Simulation summary

rutile SnO2 in P4_2/mnm, Mo_{Sn}, charge 0, spin 1, about C2h symmetry, nucleus: Sn with 6 O at 2.06 to 2.08 Å, 3.2 Å from the atom with the most spin, mean of 2 alike / DD-PBE0 on HSE06 geometries (remark: the isotropic part lacks core polarization) / isotropic ¹¹⁹Sn hyperfine coupling a -381 MHz / axial ¹¹⁹Sn hyperfine coupling b (A∥ = a + 2b) -4.94 MHz